Within r²SCAN, B₃GaMo₃ (space group Imm2) is found to have an average distance from Ga to its 2 nearest neighbors of 2.419 Å.

Mn4Al3Ga9 (space group P2/m) was studied in GGA-PBEsol, where its average distance from Ga to its 2 nearest neighbors equals 2.440 Å and its average distance from Al to its 2 nearest neighbors equals 2.394 Å.